the MnP-type NiSi(010) / about 10 Å of melt-quenched TiN / MnP-type NiSi(010) junction, the lowest in energy of 3 small samples, listed from the bottom up, close-packed rows parallel; r²SCAN (remark: a learned potential made the glass); area-normalized net Bader charge of the bottom NiSi slab: -1.5 e/nm²; net Bader charge of the TiN normalised by interface area: 0.4 e/nm²; net Bader charge per unit area on the top NiSi: 1.1 e/nm²
MnP-type NiSi(010) / Si-terminated fluorite NiSi2(111) junction, bottom-up sequence, lattice matching 4:9 (surface cells), largest strain 1.7%, in-plane rotation of close-packed rows 13° per successive crystal; r²SCAN (remark: an idealized interface); area-normalized net Bader charge of the bottom NiSi slab: -0.2 e/nm²; net Bader charge per unit area on the top NiSi$_{2}$: 0.2 e/nm²
MnP-type NiSi(010) / CsCl-type IrAl(110) junction, bottom-up sequence, lattice matching 4:9 (surface cells), largest strain 1.9%, in-plane rotation of close-packed rows 9° per successive crystal; r²SCAN (remark: an idealized interface); area-normalized net Bader charge of the bottom NiSi slab: 0.1 e/nm²; net Bader charge per unit area on the top IrAl: -0.1 e/nm²